Ba₃Ge₄Si₂ (C2/m, monoclinic) | r²SCAN | DOS(EF) 0.37 per eV per atom
Zr4SnSiC2 (P-6m2) | r²SCAN | DOS(EF) 0.31 per eV per atom
Ba₂CuAg₃Sb₄ (P4̄m2, tetragonal) | r²SCAN+rVV10 | DOS(EF) 0.32 per eV per atom
YFe₂AlC (Cmcm, orthorhombic) | r²SCAN | DOS(EF) 0.34 per eV per atom
HfTi₂AlN (P4/mmm, tetragonal) | r²SCAN | DOS(EF) 0.53 per eV per atom
Ce₃Nd₅N₈ (R3̄m, rhombohedral) | r²SCAN | DOS(EF) 0.49 per eV per atom
Sr₃Pt₈Ag (R3m, rhombohedral) | r²SCAN | DOS(EF) 0.58 per eV per atom
bcc La | r²SCAN | DOS(EF) 1.46 per eV per atom
Ag₂In₈Sn (P1̄, triclinic) | r²SCAN | DOS(EF) 0.42 per eV per atom
Hf₂AuSi₂ (P4/mbm, tetragonal) | r²SCAN | DOS(EF) 0.38 per eV per atom
Sc4Ru3Ge (R-3m) | r²SCAN | DOS(EF) 0.44 per eV per atom
LaBiSb₂ (P4/mmm, tetragonal) | r²SCAN+rVV10 | DOS(EF) 0.55 per eV per atom
Sc₁₁Mg₉Pt₄ (Cmmm, orthorhombic) | r²SCAN | DOS(EF) 0.91 per eV per atom
L12 LaPb₃ | r²SCAN | DOS(EF) 0.74 per eV per atom
MgAu₃Ge (P1̄, triclinic) | r²SCAN | DOS(EF) 0.23 per eV per atom
Hf2TiNi2Pd2P4 (Pm) | r²SCAN | DOS(EF) 0.14 per eV per atom
ErSi (Cmcm, orthorhombic) | r²SCAN | DOS(EF) 0.45 per eV per atom
Ti₃Bi (Pm3̄n, cubic) | r²SCAN | DOS(EF) 0.52 per eV per atom
RhGa₂Ge (Cmcm, orthorhombic) | r²SCAN | DOS(EF) 0.20 per eV per atom
CsCl-type YbIn | r²SCAN | DOS(EF) 0.77 per eV per atom
Ni₂RhSb (I4̄m2, tetragonal) | r²SCAN | DOS(EF) 0.69 per eV per atom
ScAgZn₄ (P6/mmm, hexagonal) | r²SCAN | DOS(EF) 0.40 per eV per atom
Y₂PdAu₃Ge₄ (P4̄m2, tetragonal) | r²SCAN | DOS(EF) 0.35 per eV per atom
Sc₅RhZn₄ (P4/mmm, tetragonal) | r²SCAN | DOS(EF) 0.70 per eV per atom
Eu₂Mo₃O₁₀(SeO₃)₂·H₂O (P2₁/m, monoclinic) | r²SCAN | DOS(EF) 0.15 per eV per atom
Ti₄Mo₃Ni (Pmmm, orthorhombic) | r²SCAN | DOS(EF) 1.09 per eV per atom
Hf₃PdPt₂ZnIn₂ (Amm2, orthorhombic) | r²SCAN | DOS(EF) 0.23 per eV per atom
Sc₃Mg (P6₃/mmc, hexagonal) | r²SCAN | DOS(EF) 1.21 per eV per atom
Sr₂Au₃Al (Pmm2, orthorhombic) | r²SCAN | DOS(EF) 0.58 per eV per atom
MnRhO4 (I41md) | r²SCAN+U | DOS(EF) 0.12 per eV per atom
Ti₂Co₃In (P4/mmm, tetragonal) | r²SCAN | DOS(EF) 0.34 per eV per atom
PdAu₆ (R3̄m, rhombohedral) | r²SCAN | DOS(EF) 0.28 per eV per atom